crystal, symmetry, case, functional, surface energy σ [J/m^2]
HfGe2F8, C2/m, "(201)-oriented surface, Ge-terminated, with 2 F and F beneath", r²SCAN+rVV10, 0.20
beta-Ga2Se3, Cc, "(010) surface, ending in half a plane of Ga2Se2 over GaSe", r²SCAN, 0.46
Sr2MgTeO6, C2/m, "(001)-oriented surface, terminated by a half-occupied layer of Mg, with O beneath", r²SCAN, 1.40
SrMnO(BO3), Pnma, "(100)-oriented surface, O-terminated, with B beneath", r²SCAN+U, 0.68
cation-ordered orthorhombic ZnTiN2, -, "(100)-oriented surface, ZnTiN2-terminated, with ZnTiN2 beneath", r²SCAN, 1.73
CdZn3O4, Pmn21, "(010) surface, ending in CdZnO over O", r²SCAN, 1.00
Ca2In, Pnma, "(101)-oriented surface, Ca-terminated, with In and Ca beneath", r²SCAN, 0.72
RbAuSe, Cmcm, "(010)-oriented surface, Se-terminated, with Rb beneath", r²SCAN+rVV10, 0.35